Task: estimate the r²SCAN+rVV10 result for KLiNpCl6 in P-31c.
Answer: magnetic moment per atom 0.33 Bohr magnetons per atom

Q: What does r²SCAN give for Sr2Pt4Al3Sn in P-4m2, tetragonal?
A: The unscreened Drude plasma energy is 4.72 eV, the unscreened plasma energy (minimum over polarisation directions) is 3.10 eV, the position of the lowest plasmon resonance is 13.06 eV, the plasmonic figure of merit −ε′/ε″ at 633 nm is 0.66, the solar energy absorption of an opaque layer is 32 % and the visible light transmittance of a 10 nm film is 30 %.

Q: What does r²SCAN+rVV10 give for ScTe5 in Cmcm, orthorhombic?
A: The reflectance trough wavelength is 400 nm and the reflectance at the local minimum of the reflection spectrum is 31 %.

Task: estimate the r²SCAN result for Na2CmF6 in P-3.
Answer: average Na Bader charge 0.91 e, average Bader charge of Cm 2.65 e and average F Bader charge -0.75 e

Task: estimate the r²SCAN result for Ce3NbO4S3 in Pbam.
Answer: heat of formation -2.96 eV/atom

Task: estimate the r²SCAN result for La6FeAg2 in P21/c, monoclinic.
Answer: per-atom electron population of the occupied Ag(4d) states 9.7 and occupied Ag 4d band center relative to the Fermi level -5.08 eV

Task: estimate the r²SCAN+U+rVV10 result for CoC8O4F4·4H2O in P-1, triclinic.
Answer: Pugh ratio (K/G) 1.92, vl 4.72 km/s, S-wave velocity VS 2.62 km/s, mean acoustic wave velocity 2.92 km/s, θD 413 K and minimum phonon thermal conductivity 1.3 W m-1 K-1

Q: What does r²SCAN give for MoCrIr2 in Pmm2, orthorhombic?
A: The single-crystal elastic constant C11 is 578 GPa, the single-crystal elastic constant C12 is 138 GPa, the single-crystal elastic constant C13 is 149 GPa, the single-crystal elastic constant C22 is 519 GPa, the single-crystal elastic constant C23 is 175 GPa and the single-crystal elastic constant C33 is 510 GPa.